{"compound": "rutile tin(IV) oxide", "system": "(N_O + N_O) complex, charge +2, spin 1, about C1 symmetry, nucleus: Sn with 6 O at 2.04 to 2.07 Å, 4.58 Å from the atom with the most spin", "method": "r2SCAN on HSE06 geometries", "remark": "the isotropic part lacks core polarization", "isotropic ¹¹⁹Sn hyperfine coupling constant A_iso [MHz]": 15.7, "¹¹⁹Sn dipolar hyperfine coupling T (A∥ = a_iso + 2T) [MHz]": 0.48}